Computed values

W2C(11-20) slab in #162, t_film = 5.2 Å; PBEsol; calculated bandgap energy 0.00 eV; vs lab value: bulk W2C (hexagonal): band gap = 0 eV (a metal, no gap)
Zr4N4AtI3 in #42; HSE06+D3; calculated bandgap energy 1.99 eV
ScPo(11-20) slab in #194, t_film = 8.0 Å; PBEsol; calculated bandgap energy 0.00 eV
Sn5SSe4(100) slab in #12, t_film = 12.1 Å; HSE06 (remark: doubtful: the cells may differ in a second way, such as a distortion that only some of them made, so their differences needn't come from the stated change); calculated bandgap energy 1.17 eV
CuLi5O4, (100) film, slab thickness of about 10 Å, indexed in the ordered cell, Li atoms nearest the surface replaced with K; HISS; calculated bandgap energy 1.42 eV
RuHfSi(100) slab in #62, t_film = 12.7 Å; BLYP; calculated bandgap energy 0.00 eV
ReMo4S8Se2 in #8, sheet, number of layers: 2; HSE03; calculated bandgap energy 0.00 eV
Ga3Mn2(100) slab in #83, t_film = 9.0 Å; PBEsol+DMFT; calculated bandgap energy 0.00 eV
Bi3LiO4At2 in #38; HISS; calculated bandgap energy 2.06 eV
Sr2AuN in R3m; PBEsol; calculated bandgap energy 0.58 eV
Pt2TaMg, (110) film, approximately 12 Å thick, with Zn on the outermost Mg sites; HISS; calculated bandgap energy 0.00 eV
SnGeO4 in C2/m, (001) surface, 7.4 Å film; HSE06; calculated bandgap energy 4.26 eV
Hf2Cr2C3 in #12; HSE06; calculated bandgap energy 0.00 eV
BiAu2Mg(110) slab in #123, t_film = 4.8 Å; HSE12s; calculated bandgap energy 0.00 eV
Mg4YCu2 in R-3m, (10-11) surface, 12.2 Å film; PBEsol; calculated bandgap energy 0.00 eV
GaHf6P2 in #189; HSE06; calculated bandgap energy 0.00 eV
PdRh2Si2 in #127; HISS; calculated bandgap energy 0.00 eV
MoSc2O6 in #136; HISS; calculated bandgap energy 3.75 eV
Sc10SbAs7Se2 in Pm; HSE06; calculated bandgap energy 0.00 eV
Sb2Te2Se3 in #12; evGW@r2SCAN (remark: doubtful); calculated bandgap energy 0.60 eV
AcAt3 in #176; HSE06; calculated bandgap energy 3.23 eV
CoPd in R-3m, (0001) surface, 8.4 Å film; LDA; calculated bandgap energy 0.00 eV; vs lab value: bulk Pd0.5Co0.5 (alloy): band gap = 0 eV (metallic, no gap)
BiCuTlCl6(100) slab in #5, t_film = 3.5 Å; LDA; calculated bandgap energy 0.33 eV
SnAgScS4 in #74; TPSSh; calculated bandgap energy 0.77 eV
Sc3RuGa2AlZn2 in Amm2; PBEsol; calculated bandgap energy 0.00 eV
Sr2Bi2O2Te3 in C2/m, (010) surface, 8.5 Å film; r2SCAN; calculated bandgap energy 1.18 eV
LaPdSb2 in P4/nmm, (100) surface, 6.7 Å film; PBEsol; calculated bandgap energy 0.00 eV
MnBaAs2O8 in #12; HISS (remark: not the ground state); calculated bandgap energy 3.89 eV
Al7Nb4Ta2 in #166; PBEsol; calculated bandgap energy 0.00 eV
BiSc2S in #166; HISS; calculated bandgap energy 0.00 eV
InPd2Mg3(110) slab in #123, t_film = 6.6 Å; HISS; calculated bandgap energy 0.00 eV
TaCsP2O8 in #12; mTASK; calculated bandgap energy 4.69 eV